Calculated properties

We ran PBE on InGaS3 in R3c (+1.6% biaxial strain in the (0001) plane) and found that its energy relative to the unstrained structure is 4.933 meV atom⁻¹ and its avg. in-plane stress (+ = tension) is 2.405 GPa.

We ran PBEsol on bct Sn in I4/mmm, tetragonal (+2.4% biaxial strain in (110), no Poisson relaxation) (remark: doubtful) and found that its energy relative to the unstrained structure is 10.86 meV atom⁻¹.

We ran rVV10 on PbSeO3 in P21/m (+1.6% biaxial strain in the (001) plane) and found that its energy relative to the unstrained structure is 2.837 meV atom⁻¹ and its avg. in-plane stress (+ = tension) is 1.659 GPa.

When C3 Si1 in P4̄m2, tetragonal (biaxially strained by +1.5% in the (001) plane) is calculated with TPSS, the energy relative to the unstrained structure is 6.356 meV atom⁻¹ and the avg. in-plane stress (+ = tension) is 8.344 GPa.

We ran SCAN on WMoIrPt intermetallic in Pmm2, orthorhombic (uniaxially strained by -2% along [001]) (remark: doubtful) and found that its energy relative to the unstrained structure is 10.56 meV atom⁻¹.

We ran rev-vdW-DF2 on a two-dimensional structure of Ge1 S4 Sb2 (uniaxial strain of -2.4% in the sheet plane, transverse to the shortest primitive vector) and found that its energy relative to the unstrained structure is 3.126 meV atom⁻¹ and its uniaxial stress as force per unit width (positive for tension) is -2.186 N/m.

When strontium niobium titanium oxide (Sr₃NbTi₂O₉) in P4/mmm, tetragonal (biaxially strained by -1.5% in the (001) plane) is calculated with PBE, the energy relative to the unstrained structure is 6.874 meV atom⁻¹ and the avg. in-plane stress (+ = tension) is -5.811 GPa.

We ran MACE-MPA-0+D3(BJ) (machine-learned potential) on sodium tin oxide (Na₄SnO₃) in Cc, monoclinic (biaxially strained by -0.8% in the (100) plane) and found that its energy relative to the unstrained structure is 0.491 meV atom⁻¹ and its avg. in-plane stress (+ = tension) is -0.612 GPa.